Calculated properties

NbMoN2 in Pmm2 by MACE-MPA-0 (machine-learned potential) -> atomic volume 10.5 Å3/atom
hcp lutecium by DFT (PBE) -> near-Fermi-level density of states (DOS, window half-width ≈ 0.2 eV) 1.740 states/eV per atom, mean Fermi velocity ⟨v_F⟩ 2.928 10⁵ m/s
MnCoIn2 in Fm-3m, P = 3 GPa by PET-OMat-S (machine-learned potential) -> atomic volume 15.3 Å3/atom
Mo2S3Se, isolated sheet, biaxial strain ε_∥ = +0.5% by DFT (PBEsol) -> strain energy 0.622 meV/atom, mean in-plane 2D stress (positive = tensile) 0.814 N/m
B2 ScAg in Pm-3m by optB88-vdW -> bulk elastic modulus 83 GPa
MgHfAgTl in F-43m by DFT (r2SCAN) -> atomic volume 20.4 Å3/atom
Sr2TiSnO6 in I4/m, +2% uniaxial strain along [001] by rigid-ion Morse (force field) (remark: doubtful) -> strain energy 2.880 meV/atom, longitudinal stress in uniaxial tension (+) or compression (−) 3.496 GPa
ZrMoN2 in R-3m by DFT (PBEsol) -> calculated VBM–CBM gap 0.00 eV